1. α-cristobalite SiO2(101) with 4.9 single silanols per nm², band of the antisymmetric Ru-C stretch of CH bonded to two C and Ru (mixed with the skeletal bend at CH bonded to two C and Ru; one mode per cell) at the reacting site after the step O-H* + Ru(EtCp)(dmpd) → O-Ru(EtCp)* + Hdmpd (dmpd = 2,4-dimethylpentadienyl), 1.6 nm² cell: rev-vdW-DF2 (remark: not checked against measurements; the product may have lower forms) IR intensity per cell from the dynamic dipole normal to the surface 2.0 km/mol
2. otherwise hydrogen-terminated Si(110) surface, band of the bend of GeH bonded to Ge and two Si (2 modes per cell) at the reacting site after the step SiH2Cl2(g) → SiHCl2* + H* (at two bonded surface atoms (bare Ge and bare Ge)), cell area 1.3 nm²: r2SCAN+rVV10 (remark: not checked against measurements; this method's intensities are noisy on Si and Ge, and weak ones by twofold or more; the product may have lower forms) IR intensity per cell from the dynamic dipole normal to the surface 0.6 km/mol